MgCoS2 (I-42d) was studied in r2SCAN, where its theoretical density equals 2.99 g/cc, its energy above the convex hull of competing phases equals 60 meV per atom and its cohesive energy equals 4.12 eV/atom.
Within r2SCAN, Zr3SiO8 (I-42m) is found to have an incompressibility of 228 GPa.
LiAt (Fm-3m, no. 225) was studied in r2SCAN, where its V/N equals 30.3 A^3/atom.
HgNi<sub>6</sub>O<sub>7</sub> (P-3m1, no. 164) was studied in r²SCAN+U, where its theoretical smallest direct gap equals 1.33 eV.
Ba<sub>2</sub>CuZrN<sub>3</sub> (P4/nmm, no. 129) was studied in r2SCAN, where its V/N equals 19.2 A^3/atom.
Within r2SCAN, Hf<sub>2</sub>Mn<sub>3</sub>Al (R-3m, no. 166) is found to have a theoretical density of 9.33 g/cc, a cohesive energy of 4.64 eV/atom and a DOS at the Fermi level of 0.781 per eV per atom.
Within r2SCAN, Cu<sub>9</sub>Ge (P-1, no. 2) is found to have a formation enthalpy of 0.00 eV/atom.
Ti<sub>4</sub>FeCoRh<sub>4</sub>Sn<sub>4</sub> (P-42m, no. 111) was studied in r2SCAN, where its incompressibility equals 159 GPa.
Ni<sub>2</sub>FeGe (Fm-3m, no. 225) was studied in r2SCAN, where its net spin moment equals 0.00 μB per atom.
Mn<sub>3</sub>CuC (Pm-3m, no. 221) was studied in r2SCAN, where its shear modulus μ equals 78 GPa and its elastic modulus equals 190 GPa.
Nb<sub>2</sub>O<sub>3</sub> (C2/c, no. 15) was studied in r2SCAN, where its theoretical density equals 6.70 g/cc, its energy above the convex hull of competing phases equals 155 meV per atom, its cohesive energy equals 6.71 eV/atom and its DOS at the Fermi level equals 0.07 per eV per atom.
Within spin-polarised G0W0@HSE06, MnF<sub>3</sub> (I4<sub>1</sub>/a, no. 88) (start: HSE06) is found to have an energy of the lowest unoccupied d state relative to the CBM (G0W0 on HSE06) of 0.00 eV.
Within r2SCAN, tetragonal Nb2CuB2 (P4/mbm) (spin-restricted) is found to have a theoretical density of 7.86 g/cc, a cohesive energy of 6.36 eV/atom and a DOS at the Fermi level of 0.293 per eV per atom.
LiZr<sub>8</sub>CoPd<sub>8</sub>Pb<sub>8</sub> (P-42m, no. 111) was studied in r2SCAN, where its shear modulus μ equals 48 GPa and its elastic modulus equals 128 GPa.
BaW2P2Se2 (Pmm2) was studied in r²SCAN+rVV10, where its theoretical E<sub>gap</sub> equals 0.67 eV.
CuSn<sub>2</sub>Bi<sub>3</sub> (P-3, no. 147) was studied in r²SCAN+rVV10, where its net spin moment equals 0.03 μB per atom.
HfTiCrMn3 (R-3m) was studied in r2SCAN, where its V/N equals 14.7 A^3/atom.
NbTeF2 (P2/m) was studied in r²SCAN+rVV10, where its V/N equals 22.3 A^3/atom.
BBi (C2/m, no. 12) was studied in r²SCAN+rVV10, where its theoretical density equals 8.38 g/cc, its energy above the convex hull of competing phases equals 63 meV per atom, its cohesive energy equals 4.36 eV/atom and its DOS at the Fermi level equals 0.13 per eV per atom.
Within r2SCAN, Sr<sub>3</sub>Tm<sub>2</sub>Si<sub>5</sub> (P2<sub>1</sub>/m, no. 11) (remark: 4f moments left out; the magnetic order is undecided) is found to have a largest atomic magnetic moment of 0.08 Bohr magnetons, a magnetic polarization J of 0.01 T and a magnitude of the spin polarization at the Fermi level of 4 %.
Within r²SCAN+rVV10, LuScCl<sub>4</sub> (P-3m1, no. 164) is found to have a formation enthalpy of -2.27 eV/atom.
LaMg<sub>2</sub>H<sub>7</sub> (P4<sub>1</sub>2<sub>1</sub>2, no. 92) was studied in r2SCAN, where its net spin moment equals 0.00 μB per atom.
Within r²SCAN+rVV10, the (001) surface of Cs2SrAu2Bi2 (I41/amd) is found to have a specific surface energy of 0.34 J m⁻².
the V<sub>2</sub>Fe<sub>4</sub>BeSi (210) surface (P4/mmm, no. 123) (spin-paired calculation) was studied in r2SCAN, where its specific surface energy equals 3.75 J m⁻².